Simulation summary

When the neutral point defect V$_{\mathrm{O}}$ in magnesium hafnium titanium oxide (Mg$_{2}$HfTiO$_{6}$) (R3) is calculated with r²SCAN+U, the net magnetic moment of the vacancy supercell relative to the pristine supercell is 0.00 μ_B.